According to PBEsol+DMFT, γ-MnS (P63mc) (at 1.5 GPa) (remark: not the ground state) has a largest lasting moment of a d shell in the paramagnet of 4.416 μB and a largest instantaneous moment of a d shell of 4.468 μB.
At the MS1 level, MgZrCo2 (#225) shows a volume of 14.4 Å³ per atom.